{"formula": "L10 CrPt", "xc": "r2SCAN", "width of the photon-energy range with indefinite permittivity [eV]": 0.00, "C* (CIE L*C*h)": 10, "CIE L*": 80, "CIE a*": -5, "b* component in CIE L*a*b* color space": -9, "minimum plasma frequency over polarization directions [eV]": 4.79}